Calculated properties

According to PBEsol+D3(BJ), an atomically thin sheet of BiBr3 [C2/m, no. 12] (2-layer-thick film) has a calculated min. direct gap of 2.792 eV.
According to DFT (PBEsol), a film with its surfaces parallel to the (100) planes of Ti2BC (thickness ≈ 9 Å, indices referred to the ordered cell) has an a of 3.050 Å, a b-axis lattice constant of 6.172 Å, a ⟨dNN⟩ of 2.000 Å and a thickness between the outermost atoms of 7.348 Å.
According to r2SCAN+D4, the pyrite-type AuSb2 (001) surface (film 10.2 angstroms in thickness) has a density of states within about 0.2 eV of the Fermi energy of 0.370 states/eV per atom.
According to DFT-LDA, the ordered Sn0.25Ge0.75 (10-10) surface [P-3m1, no. 164] (d_slab = 3.6 Å, hydrogen termination) (remark: doubtful: it includes the strain energy of another functional's geometry) has a surface energy γ relative to the bulk crystal and gas-phase H2 of 0.148 J m-2.